Calculated properties

Formula  Symmetry  System  Functional  Remark  Result
tetragonal Sr$_{4}$CaO$_{5}$  I4/m  wavelength: 266, thickness: 2000, diameter: 50, bias: 3, gap: HSE06, bands: semilocal  a photodiode's simulation (drift-diffusion, with HSE06's gap and AMSET on r²SCAN's bands)  for evenly absorbed light, since the calculation absorbs none  bandwidth (BW) as a photodiode 0.70 GHz; photodiode saturation current density 293.5 A/cm²
triclinic AlVO$_{4}$ (aluminium orthovanadate)  P$\bar{1}$  -  a photodiode's simulation (drift-diffusion, with HSE06's gap and AMSET on r²SCAN's bands)  -  bandwidth (BW) as a photodiode 0.65 GHz; bandwidth-efficiency product (BEP) 0.65 GHz; photodiode saturation current density 47.7 A/cm²; quantum efficiency η at λ = 193 nm 100 %